Computed values

Q: What does HSE06 hybrid DFT give for a Si atom occupying a Zn lattice site in cubic ordered Mg0.125Zn0.875Se (F-43m) (an ordered alloy, on the 24g site with 4 Se neighbours at a mean 2.46 Å)?
A: The distance from the Si atom to its nearest neighbour, Se (charge +2) is 2.31 Å, the displacement of the Si atom from the lattice site (charge +2) is 0.00 Å, the distance from the Si atom to its nearest neighbour, Se (charge 0) is 2.42 Å and the displacement of the Si atom from the lattice site (charge 0) is 1.53 Å.